[DFT-r2SCAN] CeTlP2S6 (space group P2_1/c, no. 14): Ce spin moment magnitude (with SOC) = 0.99 Bohr magnetons, total ms (with SOC) = 0.99 μB per formula unit
[DFT-r2SCAN] Nb3V3Sb2 (space group R32) (remark: metallic, and in good metals electrons carry most of the heat): bulk-to-shear modulus ratio = 2.16, longitudinal wave speed cL = 5.89 km/s, S-wave velocity VS = 3.15 km/s, average speed of sound = 3.52 km/s, Debye temperature (ΘD) = 410 K, glass limit of κ_lat = 1.0 W/(m·K)
[r²SCAN+rVV10] Rb4SeS (space group P4/mmm, no. 123): ab-plane hole mass = 5.1 m0, effective hole mass along the crystallographic c axis = 5.0 m0
[r²SCAN+rVV10] C12H9NO4 (space group P-1, no. 2): V/N = 9.5 Å^3/atom
[DFT-HSE06] ZrAg2Rb2Se2S2 (space group C2, no. 5): theoretical energy gap = 2.76 eV
[DFT-r2SCAN] SnAgY2 (space group Amm2, no. 38): interband part of Im ε(ω) at a photon energy of 0.5 eV = 37, interband part of Im ε(ω) at a photon energy of 0.75 eV = 22, interband part of Im ε(ω) at a photon energy of 1 eV = 23, interband part of Im ε(ω) at a photon energy of 1.25 eV = 25, interband part of Im ε(ω) at a photon energy of 1.5 eV = 17, interband part of Im ε(ω) at a photon energy of 2 eV = 15
[DFT-r2SCAN] Co2NbSc (space group P4/mmm, no. 123): heat of formation = -0.23 eV per atom
[DFT-r2SCAN] Al3AcCaO7 (space group P2_1, no. 4): elastic constant C11 = 188 GPa, elastic constant C12 = 68.0 GPa, elastic constant C13 = 70.3 GPa, elastic constant C22 = 201 GPa, elastic constant C23 = 88.7 GPa, elastic constant C33 = 202 GPa
[DFT-r2SCAN] Y6Ge2PS3 (space group C2/m, no. 12): interband ε2 averaged over 800–2500 nm = 6.1
[DFT-r2SCAN] La2GeWO8 (space group I-4): theoretical smallest valence-to-conduction band separation at the same k-point = 3.68 eV, theoretical SOC-corrected band gap = 3.52 eV
[DFT-r2SCAN] CoMnNpP2 (space group I-4m2, no. 119): theoretical SOC-corrected band gap = 0.00 eV
[DFT-r2SCAN] Pd5Rh (space group Cmmm, no. 65): Rh 4d contribution to N(EF) in states per eV per Rh atom = 1.56, Pd 4d contribution to N(EF) in states per eV per Pd atom = 0.97